Simulation summary

Compound & Case & Theory & Remark & Indium 3d core-level binding energy minus its mean value in the film without defects [eV] \\
\hline
amorphous In-Ga oxide (In:Ga = 1:1) & In atom (with a share of the trapped electrons; neighbours O at 2.08, 2.11 and 2.27 Å; nearest metal Ga at 2.65 Å; 1.47 Å from the defect) at an O vacancy holding one H (charge -1; as H on metal; the missing O was bonded to 1 In and 2 Ga; nearest metals In at 1.5 Å, Ga at 1.7 Å, Ga at 2.7 Å, Ga at 3.5 Å and In at 3.7 Å) & r2SCAN ΔSCF & not checked against measurements; a learned potential made the glass; metals trap two of the electrons, and in HSE06 such forms are almost never as stable as charge +1; without the cell's charged background, about 0.2 eV higher per unit of positive charge & -0.30 \\